DFT results

Compound; System; Functional; Remark; Result
a Si dangling bond (backed by three Si) near the interface of SiO2 on Si0.75Ge0.25(001) strained to Si; 0.8 Å into the Si0.75Ge0.25 from interface 2, total charge 0, reaction: Si-H → bare Si + H in a nearby bond; hybrid DFT (HSE06); "one path at one site in one model; more than one step, with one saddle converged; the products have a lower arrangement; this method missed its lab check"; reverse barrier 0.54 eV
Si(100)-(2×1), with one Br on each dimer atom; "etch step (*Si)2SiBr2 + Br(g) → (*Si)SiBr3 + *Si• (Br• breaking the Si-Si back bond; once the site has reacted with 1 Br2), 1.18 nm² cell"; rev-vdW-DF2//r²SCAN+rVV10; "r2SCAN+rVV10 missed its lab check on barriers; a barrierless path may exist; a lower path may exist; includes the strain of a crowded layer; one ligand starts as a bridge to another atom; other bonds change too; semilocal DFT tends to lower or remove radicals' barriers; the saddle covers only part of the step"; reverse barrier 0.68 eV
a Si dangling bond (backed by three C) near the interface of SiO2 on the polar faces of 4H-SiC (model 2); 0.7 Å into the 4H-SiC from interface 1, the Si face, (0001), of 4H-SiC against SiO2, total charge 0, reaction: Si• + H2 → Si-H + H; DFT (r2SCAN); "one path at one site in one model; the end is hardly a minimum; the same calculation in HSE06 missed its lab check"; "reverse barrier 0.01 eV; reaction energy (final less initial state) 0.56 eV"
β-Si3N4(0001), surface coverage 6.0 NH2 nm⁻² and 6.0 NH nm⁻²; "reaction N-AlMe2* + NH3 + NH3 → N-AlMe(NH2)* + CH4 + NH3 (co-reactant's ligand exchange; following N-H* + AlMe3 → N-AlMe2* + CH4; the grafted Al is bonded to one N and two NH2 of the surface), 1.50 nm² surface cell"; HSE06-D3(BJ)//r²SCAN+rVV10; "r2SCAN+rVV10 missed its lab check on barriers; other bonds change too"; reverse barrier (from the adsorbed products) 1.80 eV
an O vacancy near the interface of amorphous HfO2 on amorphous InGa3Zn2O8; 5.5 Å into the amorphous HfO2 from interface 2, total charge 0, reaction: the O vacancy + H2 → 2 H on its cations; RPBE; "one path at one site in one model; the H2 is bound to the site; may include a change elsewhere in the stack; more than one step, with one saddle converged; a lower spin state wasn't relaxed; not checked against measurements"; reverse barrier 1.86 eV
Si dangling bond with two Si and one O back bonds near the Si(001)/Al2O3 interface; 0.6 Å into the Si from interface 2, the lower (001) face of Si against Al2O3, total charge +1, reaction: Si-H → bare Si + H in a nearby bond; HISS; "one path at one site in one model; the same calculation in HSE06 missed its lab check"; reverse barrier 0.73 eV
a-Si2N2O (1.7 NH2 nm⁻², 3.4 OH nm⁻², 3.4 NH nm⁻²); "etch step (*NH)(*O)SiF2 + HCl(g) → (*O)SiClF2···*NH2 (HCl adding across the Si-N back bond; once the site has reacted with 1 HF), initial-state bond distances at the Si site: 1.58 and 1.60 Å to F, 1.62 Å to O, 1.68 Å to N, surface cell of 1.18 nm²"; r²SCAN+rVV10; "this method missed its lab check on barriers; a higher saddle may lie on the way; a lower path may exist; its edge-sharing tetrahedra may be unusually reactive; one patch of a glass that a learned potential made; one site of one small amorphous model; other bonds change too; the saddle covers only a later part of the step; the saddle covers only part of the step; the surface is metastable, as it has a lower form"; reverse barrier 0.20 eV
a Ge dangling bond (backed by two Ge and one O) near the interface of GeO2 on Ge(001); 0.9 Å into the Ge from interface 1, total charge 0, reaction: Ge-H + H2O → Ge-OH + H2; RPBE; "one path at one site in one model; an end point may not be fully relaxed; more than one step, with one saddle converged; the products have a lower arrangement; not checked against measurements"; reverse barrier 0.44 eV
α-cristobalite SiO2(101), θ(F) = 4.9 nm⁻²; ligand transfer F* + AlCl(CH3)2 → Cl* + AlF(CH3)2, which hands Cl to a top Si atom (originally bonded to 3 O and 1 F), 1.63 nm² surface cell; r²SCAN+rVV10; "this method missed its lab check on barriers; a higher saddle may lie on the way; the by-product is still bonded; the saddle covers only part of the step"; reverse barrier (from the adsorbed products) 0.18 eV
germanium dangling bond back-bonded to three germanium atoms near the interface of HfO2 with Ge(001); 0.7 Å into the Ge from interface 2, the lower (001) face of Ge against HfO2, total charge 0, reaction: Ge• + H2 → Ge-H + H; hybrid DFT (HSE06); "one path at one site in one model; the released atom ends up bonded, not free; an end point may not be fully relaxed; may include a change elsewhere in the stack; more than one step, with one saddle converged; not checked against measurements"; reverse barrier 0.61 eV
ordinary Si–O bond in the vicinity of the interface of amorphous SiO2 on amorphous InGaZnO4; 0.1 Å into the amorphous InGaZnO4 from interface 2, total charge 0, reaction: Si-O + H2O → Si-OH + H-O; DFT (r2SCAN); "one path at one site in one model; the products have a lower arrangement; not checked against measurements"; "reverse barrier 1.00 eV; reaction energy (final less initial state) 0.56 eV"
otherwise hydrogen-terminated Si(001) 2x1 surface; "reaction AsH2* + H* → AsH* + H2(g) (elimination from an adsorbed fragment; the group's H leaves with the other site's H) at the two atoms of one dimer (Ge-AsH2 and Ge-H), 2.36 nm² surface cell"; HSE06-D3(BJ)//r²SCAN+rVV10; "not checked against measurements; a spin crossing wasn't calculated; the path's product lies well above the lowest"; reverse barrier (from the adsorbed products) 0.07 eV
Ge2O≡Si• center near the interface of HfO2/SiO2 with Si0.75Ge0.25(001) coherently strained to Si; 0.4 Å into the Si0.75Ge0.25 from interface 4, the lower (001) face of Si0.75Ge0.25 against SiO2, total charge -1, reaction: Si-H → bare Si + H in a nearby bond; HISS; "one path at one site in one model; the bonds that change differ from those named; the same calculation in HSE06 missed its lab check"; reverse barrier 0.84 eV
bare Mo(110) facet; "reaction WCl4* → WCl3* + Cl* (further dissociation; following WCl5 → WCl4* + Cl*; the grafted W is bonded to four Mo of the surface), 1.12 nm² surface cell"; rev-vdW-DF2//r²SCAN+rVV10; "not checked against measurements; other bonds change too"; reverse barrier 0.59 eV
H/AlN(0001); "reaction Mg(C5H5)2(g) + H* → MgC5H5* + C5H6(g) (exchange with a surface group; the molecule's C atom bonds to the surface group's H atom, and the rest of the molecule stays on the surface) at a surface Al atom, 0.75 ML H coverage, 1.00 nm² surface cell"; RPBE//r²SCAN+rVV10; "not checked against measurements; the product isn't quite the equation's"; reverse barrier (from the adsorbed products) 2.54 eV
hydroxylated tetragonal SrTiO3(001), SrO-ended, with 3.3 OH that bridge two Sr and 3.3 lattice OH per nm²; etch step *Sr + *OH + HF(g) + H2O(g) → *Sr-F + H2O(g) + H2O(g) (HF turning OH into H2O, with H2O as the proton's relay, with its F going to Sr), 1.21 nm² surface cell; r²SCAN+rVV10; "not checked against measurements; a higher saddle may lie on the way; the saddle covers only a later part of the step; the saddle covers only part of the step; the saddle may be that of another motion; the surface is metastable, as it has a lower form"; reverse barrier (from the adsorbed products) 0.07 eV
a Si dangling bond (backed by three N) near the interface of Si3N4 on the polar faces of Al0.25Ga0.75N; 5.1 Å into the amorphous Si3N4 from interface 2, the N face, (000-1), of Al0.25Ga0.75N against Si3N4, total charge 0, reaction: Si• + HF → Si-F + H; LC-ωPBE; "one path at one site in one model; a higher saddle may be missing; more than one step, with one saddle converged; not checked against measurements"; reverse barrier 0.87 eV
Si•(O₂Si) dangling bond near the Si(110)/SiO2 boundary; 1.4 Å into the amorphous SiO2 from interface 1, total charge 0, reaction: Si• + H2O → Si-OH + H; r²SCAN+rVV10; "one path at one site in one model; the released atom ends up bonded, not free; an end point may not be fully relaxed; more than one step, with one saddle converged; not checked against measurements"; reverse barrier 1.05 eV
(0001)-oriented α-Al2O3 with a hydroxylated surface containing 15.3 bridged OH groups/nm²; etch step *Al + *OH + HCl(g) + H2O(g) → *Al-Cl + H2O(g) + H2O(g) (HCl turning OH into H2O, with H2O as the proton's relay), 1.37 nm² surface cell; rev-vdW-DF2//r²SCAN+rVV10; "not checked against measurements; a barrierless path may exist; a higher saddle may lie on the way; a lower path may exist; the saddle covers only a later part of the step; the saddle covers only part of the step; the saddle may be that of another motion"; reverse barrier (from the adsorbed products) 0.32 eV
regular Hf-O bond near the interface of HfO2/nitrided SiO2 on Si(001); 1.1 Å into the amorphous SiO2 from interface 2, the first interface of SiO2 with HfO2, total charge 0, reaction: Hf-O + H2O → Hf-OH + H-O; DFT (r2SCAN); "one path at one site in one model; the end is hardly a minimum; no saddle lies above both ends; not checked against measurements"; reverse barrier 0.00 eV
a Si dangling bond (backed by two O and one Ge) near the interface of SiO2 on Ge(001); 1.1 Å into the amorphous SiO2 from interface 2, total charge 0, reaction: Si• + H2O → Si-OH + H; hybrid DFT (HSE06); "one path at one site in one model; the bonds that change differ from those named; the released atom ends up bonded, not free; an end point may not be fully relaxed; more than one step, with one saddle converged; the path dips below its end; not checked against measurements"; reverse barrier 0.91 eV
a-Al2O3/a-InGaZn4O7 interface with a nearby oxygen vacancy; 0.7 Å into the amorphous Al2O3 from interface 1, total charge +1, reaction: H in the O vacancy → the vacancy + H on a nearby anion; DFT (r2SCAN); "one path at one site in one model; the products have a lower arrangement; not checked against measurements"; "reverse barrier 0.79 eV; reaction energy (final less initial state) 0.96 eV"
a-HfO2/a-In3GaZn2O8 interface with a nearby oxygen vacancy; 1.2 Å into the amorphous In3GaZn2O8 from interface 1, total charge +1, reaction: H in the O vacancy → the vacancy + H on a nearby anion; HISS; "one path at one site in one model; the products have a lower arrangement; not checked against measurements"; "reverse barrier 0.78 eV; reaction energy (final less initial state) 0.30 eV"
a Ga dangling bond (backed by three N) near the interface of SiO2 on the polar faces of GaN; 0.7 Å into the GaN from interface 1, the Ga face, (0001), of GaN against SiO2, total charge 0, reaction: Ga-H + H′2 → Ga-H′ + HH′; hybrid DFT (HSE06); "one path at one site in one model; an end point may not be fully relaxed; more than one step, with one saddle converged; the path dips below its end; not checked against measurements"; reverse barrier 1.07 eV
Ru(0001) with a terrace Br density of 1.0 per nm²; etch step *RuBr + *Br → RuBr2(g) (the Ru is an adatom, and takes Br from the terrace), 1.01 nm² surface cell; RPBE//r²SCAN+rVV10; "not checked against measurements; a higher saddle may lie on the way"; reverse barrier (from the adsorbed products) 0.29 eV
a regular Ga-O bond near the interface of amorphous HfO2 on amorphous InGaZn4O7; 2.1 Å into the amorphous InGaZn4O7 from interface 1, total charge 0, reaction: Ga-O + H2 → Ga-H + H-O; RPBE; "one path at one site in one model; the products have a lower arrangement; not checked against measurements"; "reverse barrier 0.16 eV; reaction energy (final less initial state) 0.05 eV"
a Ge dangling bond (backed by three Ge) near the interface of Al2O3 on Ge(001); 0.7 Å into the Ge from interface 1, the upper (001) face of Ge against Al2O3, total charge +1, reaction: Ge-H + H on an anion → bare Ge + H2; HISS; "one path at one site in one model; the atom ends bonded to another, not bare; an end point may not be fully relaxed; not checked against measurements"; reverse barrier 1.51 eV
unsaturated bond on a Ga atom bonded to three N atoms, close to the interface of SiO2 on the polar faces of Al0.25Ga0.75N; 0.6 Å into the Al0.25Ga0.75N from interface 1, the metal face, (0001), of Al0.25Ga0.75N against SiO2, total charge 0, reaction: Ga• + H2O → Ga-OH + H; HISS; "one path at one site in one model; the released atom ends up bonded, not free; an end point may not be fully relaxed; may include a change elsewhere in the stack; the end is hardly a minimum; more than one step, with one saddle converged; the products have a lower arrangement; no saddle lies above both ends; not checked against measurements"; reverse barrier 0.00 eV
m-HfO2(001), clean surface; etch step Br2(g) → Br (on 1 Hf and 1 O) + Br (on 2 Hf) (Br2 breaking its Br-Br bond), 1.06 nm² surface cell; rev-vdW-DF2//r²SCAN+rVV10; "not checked against measurements; a higher saddle may lie on the way; the saddle covers only a later part of the step; the saddle covers only part of the step; the surface is metastable, as it has a lower form"; reverse barrier 0.39 eV
As dangling bond (backed by one Al, one Ga and one In) near the interface of Al2O3 on As-terminated In0.5Ga0.5As(001); 1.1 Å into the In0.5Ga0.5As from interface 1, the upper As-terminated (001) face of In0.5Ga0.5As against Al2O3, total charge -1, reaction: As-H + H in a bond of the channel → bare As + H2; hybrid DFT (HSE06); "one path at one site in one model; the bonds that change differ from those named; the H2 is bound to the site; the end is hardly a minimum; not checked against measurements"; "reverse barrier 0.02 eV; reaction energy (final less initial state) 1.13 eV"
bare monoclinic ZrO2(-111); "etch step *ZrF + HF(g) → *ZrF-F + H (on 1 O) (HF splitting its H-F bond; once the site has reacted with 1 HF), 1.33 nm² cell"; r²SCAN+rVV10; "not checked against measurements; a higher saddle may lie on the way; the saddle covers only a later part of the step; the saddle covers only part of the step"; reverse barrier 0.07 eV
H-covered 4H-SiC(0001) with bilayer steps, apart from the reacting sites; "reaction BH2* → BH* + H* (decomposition of an adsorbed fragment; the group's H moves to a surface C atom that is two bonds from its site) at two neighbouring atoms of a step's edge (C-BH2 and bare C), 2.62 nm² surface cell"; ωB97M-V//r²SCAN+rVV10; "r2SCAN+rVV10 missed its lab check on barriers; other bonds change too"; reverse barrier 1.77 eV